| Compound | Space group | Method | Schottky barrier for electrons against GaN(10−10) by r2SCAN+rVV10 with HSE06's edges [eV] | Schottky barrier for holes against GaN(10−10) by r2SCAN+rVV10 with HSE06's edges [eV] |
|---|---|---|---|---|
| N2Nb3 | P6_322 | r²SCAN+rVV10 with HSE06's edges | 1.26 | 1.98 |